DFT results

r2SCAN meta-GGA run on Ti₂TaNbRu₄ (R-3m, no. 166), neutral titanium antisite on the niobium site, supercell size: 32 atoms, reference: pure elements finished: formation energy = -1.35 eV
DFT-LDA run on Ge₃Si₃N₈ (R3, no. 146), neutral germanium antisite on the silicon site, supercell size: 28 atoms, reference: pure elements (remark: doubtful: it includes the strain energy of another functional's geometry) finished: formation energy = 2.12 eV
MACE-MPA-0 (machine-learned potential) run on Zr3HfO8 (Amm2), neutral Li interstitial, 24-atom cell, from the pure elements finished: formation energy = 0.90 eV
SevenNet-0 (machine-learned potential) run on Pt₂Al₃ (P-3m1, no. 164), neutral oxygen in an interstitial position, 30-atom supercell at -0.8% equibiaxial strain parallel to (0001), Al-rich growth conditions finished: formation energy = -0.67 eV
DFT-LDA run on Cr₂Se₃ (R-3, no. 148), neutral oxygen in an interstitial position, 30-atom supercell, Se-rich conditions (remark: doubtful: it includes the strain energy of another functional's geometry) finished: formation energy = -0.89 eV
DFT (PBEsol) run on IrCo₃Si₄ (R3, no. 146), neutral vacancy on the silicon sublattice (next to 6 Co, 1 Ir and 6 Si), supercell size: 32 atoms, reference: pure elements finished: formation energy = 2.61 eV
r2SCAN meta-GGA run on SnSi₄C₅ (I-4m2, no. 119), neutral silicon antisite on the carbon site (site 3 of 3), supercell size: 50 atoms, reference: pure elements finished: formation energy = 3.29 eV
DFT (PBEsol) run on MgTaNbO₆ (P4₂nm, no. 102), neutral tantalum antisite on the niobium site, supercell size: 36 atoms, reference: pure elements finished: formation energy = -0.61 eV